Computed values

Zr3HfN4 (Cmmm) / PET-OMat-S (machine-learned potential) / G$_{Hill}$ 131.0 GPa / E$_{VRH}$ 332.3 GPa / Poisson's ratio (Voigt–Reuss–Hill average) 0.269 / isotropic aggregate V$_P$ 6.868 km/s / shear sound speed (polycrystalline) 3.863 km/s / θ$_D$ from the mean sound velocity 558.6 K
Ru$_2$RhNi (P3m1) / r²SCAN (remark: without LO-TO splitting) / highest phonon wavenumber at q = 0 (without LO–TO splitting) 274 cm⁻¹